Formula, Symmetry, Theory, Remark, Result
AgSr₆Si₂, "Immm, No. 71", r2SCAN, -, total magnetic moment per atom 0.03 μB per atom
PtLaSr₂O₆, "Fm-3m, No. 225", r2SCAN, -, number of electrons in occupied 5d states per La atom 1.5; occupied La 5d band center relative to the Fermi level -3.09 eV; number of electrons in occupied 4f states per La atom 0.3; occupied La 4f band center relative to the Fermi level -2.06 eV; number of electrons in occupied 5d states per Pt atom 7.2; occupied Pt 5d band center relative to the Fermi level -4.39 eV
FeBiOTe₂, "P1, No. 1", r2SCAN, -, total magnetic moment per atom 0.00 μB per atom
ScMn2Al, P4mm, r2SCAN, -, bare intraband plasma frequency ħω_p 3.05 eV; minimum unscreened plasma energy over polarizations 0.62 eV; ħω of the lowest plasmon 14.74 eV; plasmonic figure of merit −ε′/ε″ at 633 nm 0.08; opaque-surface solar absorptance α_sol 42 %; visible light transmission (VLT) through a 10 nm film 22 %
CoFe₅Si₂, "P-4m2, No. 115", r2SCAN, -, closest Co–Si contact distance 2.40 Å; closest Fe–Si contact distance 2.40 Å; d_NN(Fe–Fe) 2.43 Å
Ta8Nb5, P-1, r2SCAN, -, d_NN(Nb–Nb) 2.79 Å; closest Ta–Nb contact distance 2.82 Å
Ti2MoRu, P4/mmm, r2SCAN, -, "bare plasma frequency ω_pl 6.84 eV; rms electron group velocity at E_F 5.60 ×10⁵ m/s; ρλ 6.27 ×10⁻¹⁶ Ω m²; lowest free-carrier plasma energy 6.54 eV; ω_p,max 7.40 eV; resistivity scaling figure of merit ρλ for the best axis 5.55 ×10⁻¹⁶ Ω m²"
Ag₃O, "P-31m, No. 162", r2SCAN, -, number of electrons in occupied 4d states per Ag atom 9.8; occupied Ag 4d band center relative to the Fermi level -3.74 eV; number of electrons in occupied 2p states per O atom 5.1; occupied O 2p band center relative to the Fermi level -3.14 eV
ZnHf₂Ge₂, "C2/m, No. 12", r2SCAN, -, average net Bader charge per Hf atom 1.38 e; average net Bader charge per Zn atom -0.35 e; average net Bader charge per Ge atom -1.20 e
Sn₂IrRhSr, "P4/nmm, No. 129", r2SCAN, -, R(450 nm) 50 %; R(550 nm) 54 %; R(633 nm) 59 %; R(650 nm) 61 %
AgYCaSe₂S, "Cmcm, No. 63", r2SCAN, -, single-crystal elastic constant C11 113 GPa; single-crystal elastic constant C12 33.5 GPa; single-crystal elastic constant C13 34.9 GPa; single-crystal elastic constant C22 94.4 GPa; single-crystal elastic constant C23 33.4 GPa; single-crystal elastic constant C33 87.8 GPa
half-Heusler PdMnTe, -, r2SCAN, -, "relative change in magnetic moment per unit volumetric strain, (dM/M)/(dV/V) 0.19; K 89.4 GPa"
WNi2Rh, I-4m2, r2SCAN, -, principal EFG component V_zz at the W site -4.13 ×10²¹ V/m²; EFG asymmetry parameter η at the W site 0.00; principal EFG component V_zz at the Rh site -1.25 ×10²¹ V/m²; EFG asymmetry parameter η at the Rh site 0.00
ScMn2Pd8, C2/m, r2SCAN, -, closest Mn–Pd contact distance 2.66 Å; closest Sc–Pd contact distance 2.73 Å
InAg₂Sc₃, "P4/mmm, No. 123", r2SCAN, -, average Bader volume per Sc atom 12.5 Å^3; average Bader volume per Ag atom 28.0 Å^3; average Bader volume per In atom 31.1 Å^3
CoTb₂Ge₂, "C2/m, No. 12", r2SCAN, "metallic, and in good metals electrons carry most of the heat", B/G 1.57; P-wave velocity V_P 4.37 km/s; shear-wave speed c_s 2.57 km/s; Debye sound velocity v_D 2.84 km/s; Debye temperature (Θ_D) 312 K; minimum phonon thermal conductivity 0.72 W m-1 K-1
Cu₈Y₆P₈O₃, "C222, No. 21", r2SCAN, -, "bare plasma frequency ω_pl 2.00 eV; rms electron group velocity at E_F 3.60 ×10⁵ m/s; ρλ 47.1 ×10⁻¹⁶ Ω m²; lowest free-carrier plasma energy 1.15 eV; ω_p,max 2.31 eV; resistivity scaling figure of merit ρλ for the best axis 35.6 ×10⁻¹⁶ Ω m²"
TaNiB, Pnma, r2SCAN, -, optical absorption per unit volume of a small spherical particle in water between 400 and 700 nm 12 μm²/μm³; optical absorption per unit volume of a small spherical particle in water between 700 and 1350 nm 3.1 μm²/μm³
Pd₆MnAs, "P4/mmm, No. 123", r2SCAN, -, shear modulus μ 43.9 GPa; Young's modulus E 121 GPa; Poisson's ratio 0.38; crystal density 10.7 g/cc; K 167 GPa; universal elastic anisotropy (A_U) 1.3
Ba3Fe2NbO9, P-3m1, r2SCAN+U, -, partial DOS of Ba 5d states at E_F per eV and Ba atom 0.001; partial DOS of Fe 3d states at E_F per eV and Fe atom 0.14; partial DOS of Nb 4d states at E_F per eV and Nb atom 0.022; partial DOS of O 2p states at E_F per eV and O atom 0.13
Ru₂SiB₂, "I4/mmm, No. 139", r2SCAN, -, lightness in the CIE L*a*b* color space 72; CIE 1976 a* coordinate -2; b* -1; colour coordinate C* (CIELAB) 2
Ge2S3I2, P-3, r2SCAN+rVV10, -, number of electrons in occupied 4s states per Ge atom 1.2; occupied Ge 4s band center relative to the valence band maximum -9.64 eV; number of electrons in occupied 4p states per Ge atom 2.2; number of electrons in occupied 3p states per S atom 4.5; occupied S 3p band center relative to the valence band maximum -2.06 eV; number of electrons in occupied 5p states per I atom 5.1
CsK2HgCl5, Immm, r2SCAN+rVV10 shifted to the HSE06 gap, -, direct absorption edge (α = 1 μm⁻¹) 4.02 eV; theoretical onset energy in excess of the band gap E_g 0.81 eV; direct absorption edge (α = 10 μm⁻¹) 4.69 eV; direct contribution to the absorption coefficient at 589 nm 0.00 per μm; ideal solar cell efficiency for a 0.5 μm thick absorber with direct absorption only 0.0 %
Zn₂IrHf₃, "P-3m1, No. 164", r2SCAN, -, partial DOS of Hf 5d states at E_F per eV and Hf atom 0.76; partial DOS of Ir 5d states at E_F per eV and Ir atom 0.78; partial DOS of Zn 3d states at E_F per eV and Zn atom 0.010